Formula  System  Functional  IAO charge on Bi [e]  Mean intrinsic atomic orbital charge per glycinate ligand [e]  Average H2O ligand charge (IAO) [e]  IAO charge on the most positive H [e]
[Bi(C₂H₄NO₂)₂(H₂O)₃]⁺(aq)  roughly pentagonal bipyramidal, singlet, ligand bound by 2 amine N and 2 carboxyl O; ligand, in any protonation state: glycinate  ωB97M-V/SMD//B3LYP-D4 with no outer waters  1.71  -0.48  0.08  0.426